Ti2Ni2CuAl5 (100) (space group P4/mbm), 13.0 Å slab; HSE06; calculated bandgap energy: 0.00 eV
Ru3GeSi2 (space group P4/mmm); r²SCAN; a-axis lattice constant: 2.945 angstrom; cell parameter along the c axis: 8.870 angstrom; theoretical density: 9.325 g cm⁻³; average nearest-neighbor distance: 2.541 angstrom; minimum distance between any two atoms: 2.528 angstrom
MgY2CrB (space group P4/mmm); PBEsol; net spin moment: 0.44 μB/atom
Zr3Au2Al (space group Fd-3m), substitutional zinc on the gold site, 1 in every 8 substituted; r²SCAN; a-axis lattice constant: 12.33 angstrom; mean distance between the dopant and its 12 nearest neighbours: 2.879 angstrom; ΔV/V (per-atom volumes): -0.700 %